Within DFT-r2SCAN, Y2ScPd3 [P-3m1] is found to have a reflectivity for light of wavelength 450 nm of 33 %, a reflectivity for light of wavelength 550 nm of 47 %, a reflectivity for light of wavelength 633 nm of 61 % and a reflectivity for light of wavelength 650 nm of 63 %.
the potassium manganese fluoride KMnF$_3$ [Imma, No. 74] was studied in r2SCAN+U, where its average Bader charge of K equals 0.90 e, its average Bader charge of Mn equals 1.64 e and its average Bader charge of F equals -0.85 e.